Relaxed structures from a DFT study of MgZnO2 (Pmc21) with Si on 12.5% of the Zn sites (2.6×10²¹ cm⁻³); ordered alloy, periodic array of neutral dopants, at the undoped r2SCAN lattice

They can include metastable forms, forms that only their symmetry keeps from distorting, and reference structures, such as a clean host or a free molecule. Many lattices were held, and may come from another functional.

A doped cell (8 Mg, 16 O, 1 Si and 7 Zn atoms), relaxed in r2SCAN on the undoped crystal's lattice:
32
Lattice="0 -5.614 5.1527 0 5.614 5.1527 -6.5291 0 -5.1527" pbc="T T T"
O -6.25 0.972 -2.046
O -4.897 -1.938 -1.879
Mg -6.435 -4.9 -0.184
Mg -3.248 0.976 0.033
Zn -4.897 -1.965 0.092
Zn -4.897 3.756 0.053
O -1.5 1.77 0.479
O -6.492 -0.921 0.587
O -3.302 -0.921 0.587
O -4.897 1.878 0.57
O -4.897 -3.972 0.795
Si -4.897 -3.74 2.505
Zn -1.784 -3.634 2.456
Zn -1.48 1.98 2.456
Mg -6.439 -0.864 2.588
Mg -3.355 -0.864 2.588
Zn -4.897 1.818 2.571
Mg -0.008 -1.018 2.666
Mg -3.257 4.596 2.666
O -3.074 1.079 3.008
O -3.544 -4.642 3.107
O -1.736 -1.798 3.194
O -1.529 3.816 3.194
O -4.897 -0.533 3.799
Mg -3.359 0.714 4.968
Zn -1.601 -1.929 5.178
Mg -0.016 0.976 5.186
Zn -1.663 3.685 5.178
O -1.764 1.77 5.632
O -3.175 -1.031 5.898
O -0.089 4.583 5.898
O -0.191 1.079 8.161

A doped cell (8 Mg, 16 O, 1 Si and 7 Zn atoms), relaxed in r2SCAN on the undoped crystal's lattice:
32
Lattice="0 -5.614 5.1527 0 5.614 5.1527 -6.5291 0 -5.1527" pbc="T T T"
Mg -6.525 -0.948 -2.58
O -4.897 -1.852 -2.002
O -6.244 1.037 -2.026
Zn -4.897 -1.841 -0.034
Mg -6.521 0.971 0.023
Mg -3.273 0.971 0.023
Zn -4.897 3.742 0.085
O -6.513 -0.904 0.584
O -3.281 -0.904 0.584
O -4.897 1.863 0.591
O -1.628 1.853 0.58
O -6.522 4.702 0.611
O -4.897 -3.829 0.908
Mg -3.264 -0.984 2.548
Si -4.897 -3.782 2.572
Zn -1.539 -3.707 2.56
Zn -4.897 1.858 2.587
Zn -1.726 1.907 2.56
Mg -3.269 4.666 2.573
O -4.897 -2.183 3.025
O -3.549 -4.577 3.127
O -1.63 -1.836 3.152
O -6.514 0.863 3.206
O -3.28 0.863 3.206
O -1.635 3.778 3.152
Zn -1.63 -1.864 5.148
Zn -1.634 3.75 5.148
Mg -0.012 -4.674 5.158
Mg -3.253 0.94 5.158
O -1.636 1.853 5.733
O -3.271 -0.912 5.764
Mg 0 -0.984 7.701

A doped cell (8 Mg, 16 O, 1 Si and 7 Zn atoms), relaxed in r2SCAN on the undoped crystal's lattice:
32
Lattice="0 -5.614 5.1527 0 5.614 5.1527 -6.5291 0 -5.1527" pbc="T T T"
Mg -6.492 -1.007 -2.537
O -6.416 1.003 -2.296
O -4.897 -1.756 -1.683
O -4.897 1.901 -0.678
Mg -6.527 0.995 -0.118
Mg -3.266 0.995 -0.118
Mg -6.515 -4.704 0.173
Zn -4.897 -1.838 0.262
O -3.195 -0.813 0.61
O -1.661 1.868 0.558
Zn -4.897 3.39 0.615
O -6.478 4.618 0.634
O -4.897 -3.817 0.934
Zn -1.476 -3.71 2.534
Zn -1.788 1.904 2.534
Mg -3.259 -0.916 2.593
Zn -4.897 1.926 2.569
Mg -3.302 4.607 2.616
Si -4.897 -3.729 2.728
O -4.897 -2.038 2.664
O -3.377 -4.611 2.857
O -1.638 -1.851 3.171
O -1.627 3.763 3.171
O -6.526 0.899 3.348
O -3.268 0.899 3.348
Zn -1.652 -1.847 5.168
Zn -1.613 3.767 5.168
Mg -3.279 0.91 5.326
O -1.603 1.868 5.711
O -3.316 -0.996 5.787
O -0.07 -0.813 5.763
Mg -0.006 -0.916 7.746
